First-principles data

| Compound | Symmetry | System | Theory | Remark | Result |
|---|---|---|---|---|---|
| rhombohedral MgPbSSe | R3m | - | DFT-PBEsol | - | hole effective mass mh* harmonically averaged over directions 0.285 m₀; GH 32.61 GPa; E_VRH 83.47 GPa; elastic constant C11 99.75 GPa; elastic constant C12 39.85 GPa |
| trigonal InAl3P3Sb | P3m1 | - | r2SCAN+rVV10 | - | hole effective mass mh* harmonically averaged over directions 0.291 m₀ |
| tetragonal Si3GeSn2 | I-4m2 | - | r2SCAN+SOC | - | hole effective mass mh* harmonically averaged over directions 0.115 m₀ |
| tetragonal In2CS | I-42d | - | DFT (LDA) | - | hole effective mass mh* harmonically averaged over directions 0.203 m₀ |
| orthorhombic CsRbLi2Cl4 | Amm2 | - | DFT-r2SCAN | doubtful | hole effective mass mh* harmonically averaged over directions 1.674 m₀ |
| monoclinic Sr2Ca4TeS5 | C2 | - | mTASK | - | hole effective mass mh* harmonically averaged over directions 0.665 m₀ |
| cubic TiRhAs | F-43m | - | AM05 | - | hole effective mass mh* harmonically averaged over directions 0.583 m₀ |
| cubic Sc4NiPt3Sb4 | P-43m | - | DFT (LDA) | - | hole effective mass mh* harmonically averaged over directions 0.283 m₀ |
| orthorhombic Al5P2As2Sb | Imm2 | - | MS-PBEl | doubtful | hole effective mass mh* harmonically averaged over directions 0.415 m₀ |
| trigonal TlMgRhI6 | P312 | - | r2SCAN-L | - | hole effective mass mh* harmonically averaged over directions 2.982 m₀ |
| monoclinic BaSr2CaSeS3 | Pm | - | DFT-r2SCAN | - | hole effective mass mh* harmonically averaged over directions 0.546 m₀; maximum phonon frequency at Γ (simulation cell) 247.0 cm⁻¹; BaSr2CaSe4–BaSr2CaS4 mixing energy (P2/m endmembers as reference) 11.50 meV per atom |
| monoclinic In2GaAlTe4 | C2 | - | DFT-r2SCAN | - | hole effective mass mh* harmonically averaged over directions 0.654 m₀ |
| monoclinic Ga2AlB2P5 | Cm | - | r2SCAN+D3(BJ) | - | hole effective mass mh* harmonically averaged over directions 0.381 m₀ |
| monoclinic K2CaCd2Te4 | C2/m | - | DFT-r2SCAN | - | hole effective mass mh* harmonically averaged over directions 0.593 m₀ |
| orthorhombic Sc2InAlN4 | Cmmm | - | TM | - | hole effective mass mh* harmonically averaged over directions 0.300 m₀ |
| monoclinic RbLiZn3O4 | Cm | - | DFT-r2SCAN | - | hole effective mass mh* harmonically averaged over directions 1.018 m₀ |
| Sr2Bi2O2Te3 | C2/m | - | DFT-r2SCAN | doubtful | hole effective mass mh* harmonically averaged over directions 0.277 m₀ |
| cubic Ba2FeH6 | Fm-3m | - | DFT-r2SCAN | - | hole effective mass mh* harmonically averaged over directions 7.233 m₀ |
| trigonal SrZn2P2 | P-3m1 | at 3 GPa | vdW-DF-C09 | - | hole effective mass mh* harmonically averaged over directions 0.211 m₀ |
| tetragonal Al3BN2P2 | P-4m2 | - | DFT-PBEsol | doubtful: the gap is so narrow that the bands may be inverted | hole effective mass mh* harmonically averaged over directions 0.421 m₀ |
| monoclinic SnGe2Te6 | C2/c | - | GLLB-SC | - | hole effective mass mh* harmonically averaged over directions 0.360 m₀ |
| InAl2Ga2PAs4 | Cm | - | DFT-PBEsol | - | hole effective mass mh* harmonically averaged over directions 0.157 m₀; maximum phonon frequency at Γ (simulation cell) 405.4 cm⁻¹; InAl4PAs4–InGa4PAs4 mixing energy (Cm endmembers as reference) 0.818 meV per atom |
| hexagonal SrAl2P2 | P6_3/mmc | - | TASK | - | hole effective mass mh* harmonically averaged over directions 0.266 m₀ |
| tetragonal InGaAl2Sb4 | P-4m2 | - | vdW-DF3-opt2 | - | hole effective mass mh* harmonically averaged over directions 0.061 m₀ |
| tetragonal SrMg2As2 | I4/mmm | - | BEEF-vdW | - | hole effective mass mh* harmonically averaged over directions 0.449 m₀; elastic constant C11 100.6 GPa; elastic constant C12 9.74 GPa; elastic constant C13 17.37 GPa; elastic constant C33 75.84 GPa |
| tetragonal MgCdPbZnSe4 | I-4 | - | HLE17 | - | hole effective mass mh* harmonically averaged over directions 0.863 m₀ |
| trigonal K3HCl2 | P-3m1 | - | DFT-PBEsol | doubtful | hole effective mass mh* harmonically averaged over directions 5.001 m₀ |
| hexagonal SnMgSeTe | P6_3mc | - | MS1 | - | hole effective mass mh* harmonically averaged over directions 0.470 m₀ |
| monoclinic V4I5Br3 | Cm | - | rVV10 | not the ground state; doubtful | hole effective mass mh* harmonically averaged over directions 2.964 m₀ |
| monoclinic Na3BiSb2Te6 | C2/m | - | DFT-PBEsol | doubtful: it relaxed to a cell whose proportions differ from the given one's by over 8% | hole effective mass mh* harmonically averaged over directions 0.483 m₀; GH 17.28 GPa; E_VRH 43.63 GPa; maximum phonon frequency at Γ (simulation cell) 157.4 cm⁻¹; NaBiTe2–NaSbTe2 mixing energy (R-3m endmembers as reference) 0.614 meV per atom; VRH Poisson's ratio 0.262 |
| monoclinic NbOClBr2 | C2 | - | r2SCAN+D3(BJ)-ATM | - | hole effective mass mh* harmonically averaged over directions 1.994 m₀ |
| triclinic LiCuGa2SeS3 | P1 | - | HSEsol | - | hole effective mass mh* harmonically averaged over directions 0.547 m₀; GH 29.82 GPa; E_VRH 77.51 GPa; maximum phonon frequency at Γ (simulation cell) 410.6 cm⁻¹; LiCuGa2Se4–LiCuGa2S4 mixing energy (I-4 endmembers as reference) 3.873 meV per atom; VRH Poisson's ratio 0.300 |